crystal; space group; system; functional; remark; surface energy [J m-2]
Ge1 Si2 Ti2 V1 (010); Cmmm; 12.8 Å thick; PBEsol; -; 1.27
Ag1 Au3 Sr2 (010); Cm; 4.7 Å thick; r2SCAN+SOC; doubtful: it includes the strain energy of another functional's geometry; 0.89
In1 Nb4 Se4 Te4 (001); F-43m; 11.0 Å thick; PBEsol; -; 0.28
As2 Ba1 Cd1 Sr1 (100); Cmc21; 9.0 Å thick; TM; doubtful: it includes the strain energy of another functional's geometry; 0.90
La3PSe2; C2/m; (010) surface, 19.1 Å film; PET-OMat-S (machine-learned potential); -; 1.10
V5Ni; Cmmm; (010) surface, 6.0 Å film; PBEsol; -; 3.22
BaCaF2; R-3m; (10-10) surface, 5.0 Å film; r2SCAN+SOC; -; 0.55
honeycomb Li2IrO3 (010); -; 8.4 Å thick; PBEsol; -; 2.51
Co1 La6 Rh1 (10-10); R-3; 9.7 Å thick; r²SCAN; -; 0.69
Ca1 Co1 H6 Li1 (110); F-43m; 7.1 Å thick; vdW-DF-C09; -; 0.86
Cs1 F2 Tl1 (001); C2/m; 10.8 Å thick; LDA; doubtful: it includes the strain energy of another functional's geometry; 0.25
Ca3Ga4Si2; C2/m; (001) surface, 16.5 Å film; r²SCAN; -; 0.80